Hf3Te2 (I4/mmm) | TASK | density of states N(E) averaged over approximately E_F ± 0.4 eV 0.419 states/eV per atom
L12 TiPt3 (Pm-3m, No. 221), point defect Co_Pt, 1 in every 24 substituted | GGA-PBEsol | density of states N(E) averaged over approximately E_F ± 0.4 eV 0.627 states/eV per atom
Ta3W3Al2 (R32, No. 155) | rev-vdW-DF2 | density of states N(E) averaged over approximately E_F ± 0.4 eV 0.885 states/eV per atom
Pt4Au5 (I4/mmm, No. 139), neutral point defect V_Au (next to 6 Au and 6 Pt), supercell of 27 atoms | HSE03 | density of states N(E) averaged over approximately E_F ± 0.4 eV 0.643 states/eV per atom
Sc4IrCu2Al (R-3m, No. 166), point defect Zn_Cu, 1 in every 8 substituted | HSE | density of states N(E) averaged over approximately E_F ± 0.4 eV 0.474 states/eV per atom
Sr2Cu4Ga3Sn (P-4m2), Pd substituting for Cu (site 3 of 3), 25% Pd | PBEsol+SOC | density of states N(E) averaged over approximately E_F ± 0.4 eV 0.472 states/eV per atom
Hf2Se3Te (P3m1, No. 156), point defect Sb_Te (site 1 of 2), 1 in every 8 substituted | rVV10 | density of states N(E) averaged over approximately E_F ± 0.4 eV 0.206 states/eV per atom
antiperovskite Co3ZnC | r²SCAN | density of states N(E) averaged over approximately E_F ± 0.4 eV 0.820 states/eV per atom | DOS spin polarization near E_F -62.78 % | largest atomic spin magnetic moment 1.308 Bohr magnetons